{"compound": "MoW₃S₄Te₄", "system": "free-standing 2D crystal", "method": "r²SCAN", "remark": "doubtful", "IP [eV]": 5.88}
{"compound": "Nb₂O₅ (diniobium pentoxide)", "space_group": "Pmmn, no. 59", "system": "(010)-oriented surface, 6.4 Å film", "method": "r2SCAN+rVV10", "IP [eV]": 6.09, "measured": "Nb2O5 (phase not stated): ionisation energy 7.79 eV"}